Computed values

| Formula | Symmetry | Case | Theory | Computed band gap [eV] |
|---|---|---|---|---|
| Pb2Mg3S4Se | R3m | - | DFT-HSE06 | 1.50 |
| AsBa3Br2Cl | P4/mmm | keeping the Sr3AsClBr2 lattice | DFT-HSE06 | 1.06 |
| Ca2CN2H2 | P-3m1 | keeping the Sr2CN2H2 lattice | DFT-HSE06 | 4.08 |
| BiKMg2RbSb | Aem2 | - | M05-2X | 3.09 |
| Ir3Nb | P6_3/mmc | - | DFT-r2SCAN | 0.00 |
| LiCdInSe3 | Cm | +1% biaxial strain in the (010) plane | DFT-HSE06 | 1.96 |
| K4Cu2AsSb | Amm2 | -3% uniaxial strain along [100] | DFT-HSE06 | 1.80 |
| KBa2BiO5 | Immm | -0.5% biaxial strain in the (010) plane | DFT-HSE06 | 3.12 |